We ran PBEsol on a single N adatom on Ti(0001) (remark: the program warned about an electronic state) and found that its shortest distance to an Ti atom at the transition state of the lowest-barrier hop is 1.91 Å, its height above the topmost atom of the clean surface at the saddle point of the lowest-barrier hop is 0.84 Å and its size of the adatom's Hirshfeld spin moment at the activated state of the easiest hop is 0.00 μB. When a single Pd adatom on bare TiN(100) is calculated with r²SCAN+rVV10 (remark: the program warned about an electronic state), the shortest distance to an Ti atom at the transition state of the lowest-barrier hop is 2.54 Å, the height above the topmost atom of the clean surface at the saddle point of the lowest-barrier hop is 1.99 Å, the Bader charge at the saddle point of the lowest-barrier hop is -0.45 e and the size of the adatom's Hirshfeld spin moment at the activated state of the easiest hop is 0.00 μB.